1. hydroxylated monoclinic HfO2(-111), with 2.3 terminal OH, 2.3 bridging OH and 2.3 H2O per nm², surface Hf atom (bonded to 7 O, and to O of the adsorbate; 2.3 Å below the adsorbate-free surface's top heavy atom) beside adsorbed atomic O, coverage 0.76 per nm²: r2SCAN on r2SCAN+rVV10 geometries ground-state Bader charge of Hf 2.65 e, Bader charge of Hf with the core hole (hole charge included) 2.79 e